crystal	space group	system	method	remark	result
W interstitial impurity inside a free-standing trigonal-prismatic (2H) WTe2 monolayer	-	-	rev-vdW-DF2	such values missed their lab check	E(2-/-) - E_VBM 1.79 eV; E_CBM - E(2-/-) -0.69 eV; vacuum-referenced (-1/-2) charge transition level -3.11 eV
[SnCl2(H2O)4]²⁺ in aqueous solution	-	octahedral, singlet	ωB97M-V/SMD//B3LYP-D4 with 12 explicit outer waters	-	summed IAO partial charge of the outer waters 0.89 e
SiO2 (amorphous, dried, strained and exposed Si, free OH: 1.4/nm²)	-	surface O atom (bonded to Si, and to C of the adsorbate; 0.1 Å above the adsorbate-free surface's top heavy atom) beside reacted CO2 (inserted into a surface Si-O bond), coverage 0.69 per nm²	PBEsol ΔSCF on r2SCAN+rVV10 geometries	its lab check passed, but had no case like this; one small patch, and a learned potential made the glass; the surface is metastable, as it has a lower form; other products may be lower	O 1s XPS binding energy referred to the vacuum level of the surface before adsorption and calibrated to a single measured peak 538.97 eV; XPS chemical shift of O 1s from the substrate component 0.80 eV
InGaZnO4 in a low-density amorphous state at 5.53 g/cm³	-	O atom (bonded to 3 In and 1 Zn; 2.61 Å from the defect) at an O vacancy (charge 0; the missing O was bonded to 2 In and 1 Ga; nearest metals In at 1.5 Å, Ga at 1.7 Å, In at 2.5 Å, Zn at 3.2 Å and In at 3.5 Å)	LAK on r2SCAN geometries	such values missed their lab check; a learned potential made the glass; the sign means little, as η is near 1	¹⁷O quadrupole coupling C_Q (eQV_zz/h) 2.90 MHz
pristine W(110)	-	MoCl5 adsorbed on a full inhibitor layer of trimethylamine (bound by NMe3 → C3H8N* + ½ H2; 3.4 per nm²), less one molecule per cell,, 1.48 nm² cell	optB88-vdW//r2SCAN+rVV10	not checked against measurements	molecular ΔE_ads (negative for binding) -4.12 eV
amorphous Al2O3 film surface with an areal OH density of 7.2/nm²	-	reaction Mo(C6H6)2 → Mo(C6H6)* + C6H6 at a full inhibitor layer of acetic acid (bound by AcOH + OH* → C2H3O2* + H2O; 5.4 per nm²), less one molecule per cell,, 1.11 nm² cell	r2SCAN+rVV10	an unconfirmed saddle; one patch of a glass that a learned potential made; the reference layer relaxed to a lower form; the slab has a lower form	Bader charge of the reacting O atom at the transition state -1.50 e; Bader charge of the reacting Mo atom at the transition state 1.17 e
pristine Ru(0001)	-	reaction RuO4 → RuO3* + O* at a full inhibitor layer of bis(dimethylamino)dimethylsilane (bound by SiMe2(NMe2)2 → SiC6H17N2* + ½ H2; 1.9 per nm²), 1.57 nm² cell	rev-vdW-DF2//r2SCAN+rVV10	not checked against measurements; from a constrained structure, not a true saddle; the inhibitors move aside, over an unknown barrier	saddle-point energy relative to the isolated reactants -3.61 eV; transition-state destabilization by the inhibitor (positive if raised), inhibited minus uninhibited surface at their respective best sites 0.93 eV
hydroxylated m-ZrO2(-111) with 4.5 × 10¹⁴ bridging OH/cm²	-	reaction O-H* + MoCp2H2 → O-MoH2(C5H5)* + CpH (MoCp2H2 = bis(cyclopentadienyl)dihydridomolybdenum), 1.33 nm² cell, gas at 10 Pa	transition-state theory on rev-vdW-DF2//r2SCAN+rVV10	this method missed its lab check on sticking probabilities; includes a rearrangement of the surface	log10 of the net rate per site in s⁻¹ at 150 °C, ignoring competing reactions -8.7; log10 of the net rate per site in s⁻¹ at 250 °C, ignoring competing reactions -7.2; log10 of the net rate per site in s⁻¹ at 350 °C, ignoring competing reactions -6.1; log10 of the net rate per site in s⁻¹ at 450 °C, ignoring competing reactions -5.4
the reaction CH3C(C)C(CH2)CH3* → CH3C(C)C(CH)CH3* + H* on Ru/Si-terminated CsCl-type RuSi(110)	-	-	RPBE//rev-vdW-DF2	not checked against measurements	ΔE of reaction with adsorbates at infinite separation 0.53 eV
amorphous organosilicate dielectric (SiCOH) averaging 0.33 methyl groups per silicon atom (simulated as Si30C10O55H30)	-	reaction Si-O + NH3 → Si-NH2 + H-O of one molecule with one Si-O bond, at one 1.62 Å bond picked for a low transition state, with the attacked Si bonded to 4 O, and the leaving O to 2 Si at an angle of 122° to the bond	r2SCAN+rVV10	barely checked against measurements; the glass is a bond-switching model; probably about 0.2 eV too low, to judge by coupled cluster on molecules; the starting state may be no true minimum	ΔE‡ relative to the molecule's lowest minimum beside the bond 1.14 eV
unsupported 4-cation-layer slab model of the rutile (P42/mnm) GeO2 (110) surface	-	2×1 cell, with 1 NH3 taken up on each face per 36 Å² cell	r2SCAN+rVV10	not checked against measurements; sensitive to the arrangement of H; the k-mesh can miss a band edge	bulk-referenced electron affinity (average of the two surfaces) 3.42 eV
gas-phase reaction Ir(CO)3 → Ir(CO)2 + CO	-	-	CCSD(T)//PBE0-D3(BJ)	not checked against measurements; spin-orbit coupling is treated only roughly	BDE at 298 K 126.9 kJ/mol
HfZrO4	Pc	Cu on Hf's site, polar orthorhombic phase, Hf and Zr in alternate (001) planes, charge -2, spin 1/2, about C1 symmetry, nucleus: O with 1 Hf at 2.11 Å, 2 Zr at 2.12 to 2.21 Å and 1 Cu at 2.19 Å, 2.19 Å from the atom with the most spin	DD-PBE0 on HSE06 geometries	-	¹⁷O A_iso -25.8 MHz; oxygen-17 anisotropic hyperfine constant b, defined by A∥ = a + 2b -8.63 MHz; ¹⁷O nuclear quadrupole coupling e²Qq/h -0.69 MHz; integrated spin magnetization in the atom's Voronoi volume 0.047 electrons
amorphous HfO2 film surface with an areal OH density of 6.7/nm²	-	reaction [C6H5S]* + Hf(NMe2)4 → NMe2* + [C6H5S]Hf(NMe2)3 (Hf(NMe2)4 = tetrakis(dimethylamido)hafnium) at a full inhibitor layer of benzenethiol (bound by PhSH + OH* → C6H5S* + H2O; 4.2 per nm²), 1.19 nm² cell, gas at 10 Pa	transition-state theory on r2SCAN+rVV10	not checked against measurements; from a constrained structure, not a true saddle; one patch of a glass that a learned potential made; with estimated vibrations	log₁₀ of the Arrhenius prefactor for the surface reaction starting from the adsorbed state, in s⁻¹, at 250 °C 7.5; log10 of the forward rate constant from the adsorbed state (s⁻¹) at 250 °C -15.4
Na5Sn2	R-3m	r2SCAN structure	HSE06	-	resistivity–mean free path product for transport along a, constant-λ approximation 31.1 ×10⁻¹⁶ Ω m²; resistivity–mean free path product for transport along c, constant-λ approximation 49.6 ×10⁻¹⁶ Ω m²; product of bulk resistivity and electron mean free path ρ_0λ (constant λ, conductivity averaged over directions) 35.6 ×10⁻¹⁶ Ω m²
reaction Cu(hfac)2* → Cu(CF3C(O)CC(CF3)O)(hfac)* + H* on Al-terminated θ-CuAl2(001) precovered with 0.5 hfac per nm²	-	1.83 nm² cell, hfac: hexafluoroacetylacetonate	r2SCAN+rVV10//rev-vdW-DF2	the same calculation in rev-vdW-DF2 missed its lab check on clean surfaces' barriers; an adsorbed state may be short-lived; it may split as it lands; the surface itself rearranges	forward barrier E_a,fwd, referenced to the adsorbed reactant 2.82 eV
non-polar orthorhombic (Pbcn) HfO2 with Ce on 6.25% of the cation sites, with the dopants filling adjacent cation planes in turn, normal to the polar phase's b axis	-	stress-free, Hf30Ce2O64 cell	r2SCAN+rVV10	-	mean q_B(Ce) 2.44 e; mean q_B(Hf) 2.74 e; mean q_B(O) -1.36 e
Ga vacancy near the amorphous Al2O3/amorphous InGaZnO4 interface	-	0.4 Å into the amorphous InGaZnO4 from interface 1	HISS	one site in one model; a metastable level in HSE06; includes a wider rearrangement of the stack; the same calculation in HSE06 missed its lab check	+2/+1 CTL referenced to the VBM of amorphous InGaZnO4 1.02 eV; 0/-1 CTL referenced to the VBM of amorphous InGaZnO4 2.08 eV
gas-phase reaction HN(CH3)2 + SiCl(OSiH3)3 → HCl + Si(OSiH3)3(N(CH3)2)	-	second reactant: a molecular model of a chloride; surface modeled: silica	r2SCAN-D4//ωB97X-D3(BJ)	not checked against measurements	enthalpy change at 298 K from the separated reactants to the singlet activated complex of step 1 of 2 0.5 kJ/mol
substitutional Cl on the Ru site at the Σ3 (111)[1-10] symmetric tilt grain boundary of CsCl-type RuAl	-	substituting for Ru 3.4 Å from the boundary plane, one solute atom per 0.62 nm²	r2SCAN	not checked against measurements	energy of the segregated solute minus that of the solute on a substitutional site in bulk RuAl -0.01 eV
CHCH2OH adsorbed on the Co(0001) surface	-	-	rev-vdW-DF2	-	minimum adsorbate–surface C–Co distance 1.94 Å; minimum adsorbate–surface H–Co distance 1.83 Å; minimum adsorbate–surface O–Co distance 2.20 Å; longest intra-adsorbate C-H bond length 1.16 Å; adsorbate C–C bond length 1.51 Å; C–O bond distance in the adsorbate 1.46 Å
the aqueous conversion of [Ni(NH3)2(OH)(H2O)3]⁺ (octahedral, triplet) to [Ni(NH3)2(OH)(H2O)]⁺ (square planar, singlet)	-	balanced by liquid water	PBE0-D3(BJ)/SMD//B3LYP-D4 with no outer waters	not checked against measurements	standard-state Gibbs free energy change (25 °C) 46.2 kJ/mol
the gas-phase reaction In(MeCp) → In + MeCp	-	-	CCSD(T)//PBE0-D3(BJ)	not checked against measurements; spin-orbit coupling is treated only roughly	BDE at 298 K 303.1 kJ/mol
O dangling bond (backed by one Si) near the interface of SiO2 on the polar faces of 4H-SiC	-	3.3 Å into the amorphous SiO2 from interface 1, the Si face, (0001), of 4H-SiC against SiO2, total charge 0, reaction: O-H + H′2 → O-H′ + HH′	RPBE	one path at one site in one model; the same calculation in HSE06 missed its lab check	initial-state energy relative to the isolated neutral passivated site and gas-phase H2 0.38 eV; energy at the top of the reaction barrier, taking the isolated uncharged passivated site plus H2 in vacuum as zero 3.47 eV; final-state energy minus the summed energies of the separate neutral passivated site and gas-phase H2 molecule 0.35 eV